{"compound": "amorphous SiO2 film surface with an areal OH density of 4.1/nm²", "system": "reaction O-[C3H9Si]* + CoCp2 → O-Co(C5H5)* + [C3H9Si]C5H5 (CoCp2 = bis(cyclopentadienyl)cobalt) at a full inhibitor layer of (dimethylamino)trimethylsilane (bound by SiMe3(NMe2) + H* → SiC3H9* + C2H7N; 2.8 per nm²), less one molecule per cell,, 1.45 nm² slab cell, gas phase at 10 Pa", "method": "transition-state theory on optB88-vdW//r²SCAN+rVV10", "remark": "not checked against measurements; a structure isn't fully relaxed; from a constrained structure, not a true saddle; one patch of a glass that a learned potential made; the slab has a lower form; with estimated vibrations", "log10 of the rate constant from the adsorbed state in s⁻¹ at 250 °C": -19.4}